Simulation summary

RaIn2Br6 (space group R3) was studied in r2SCAN+D3(BJ), where its me* equals 1.07 m_e.

MgCd2F6 (space group P-31m) was studied in rMS-RPBEl, where its me* equals 0.51 m_e.

Within r2SCAN, Rb2MgZnF6 (space group Fm-3m) is found to have a me* of 0.51 m_e.

Within PBEsol, AuBGeO4 (space group I-4) is found to have a me* of 0.36 m_e.

MgSnTeO6 (space group P312) was studied in r2SCAN, where its me* equals 0.34 m_e.

Within r2SCAN, LuAu2GaS4 (space group I-4) is found to have a me* of 0.23 m_e.

ZnGa2O4 (zinc gallium oxide) (space group Cmcm) was studied in PBEsol, where its me* equals 0.20 m_e.

YAgS2 (space group P-3m1) was studied in HSE06, where its me* equals 0.63 m_e.

InGa3Al3N7 (space group R3m) was studied in LDA, where its me* equals 0.24 m_e.

InScZnO4 (space group R3m) was studied in r2SCAN, where its me* equals 0.28 m_e.

NaSrTeI (space group R3m) was studied in LDA, where its me* equals 0.23 m_e.

Ra2ZnF6 (space group P-3m1) was studied in r2SCAN+D3(BJ)-ATM, where its me* equals 0.40 m_e.

RbBrF2 (space group P63/mmc) was studied in PBEsol, where its me* equals 1.08 m_e.

Within PBEsol, Ti2Sn2PtS10 (space group P-3m1) (remark: doubtful: the gap is so narrow that the bands may be inverted) is found to have a me* of 0.93 m_e.

CdSnS2 (space group P63mc) was studied in MS2, where its me* equals 0.34 m_e.

InB5P6 (space group R3) was studied in PBEsol, where its me* equals 0.33 m_e.

Within r2SCAN, Mg2ZnCd2O5 (space group Imm2) is found to have a me* of 0.24 m_e.

MgHg2Zn2S5 (space group R3m) was studied in vdW-DF, where its me* equals 0.11 m_e.

KN3 (space group P4/mmm) was studied in LDA, where its me* equals 0.66 m_e.

Al2B3P4As (space group R3m) was studied in PBEsol (remark: doubtful: the gap is so narrow that the bands may be inverted), where its me* equals 0.37 m_e.

CaInCrF6 (space group P312) was studied in PBEsol, where its me* equals 2.07 m_e.

BaZnOSe (space group P3m1) was studied in PBEsol, where its me* equals 0.18 m_e.

Within r2SCAN+D4, CaZn3SSe3 (space group P3m1) is found to have a me* of 0.17 m_e.

Within r2SCAN, Ba3GeO5 (space group P-43m) is found to have a me* of 0.41 m_e.